Simulation summary

Crystal & Space group & System & Method & Remark & Result \\
\hline
Sn2ZnO3 & #59 & 2D sheet, 2 layers & rVV10 & - & ionization potential 4.62 eV \\
Zr5C3N2 & C2/m & Ti substituting for Zr (site 3 of 3), 1 in 15 & r2SCAN+SOC & doubtful: it includes the strain energy of another functional's geometry & substitution energy 0.55 eV \\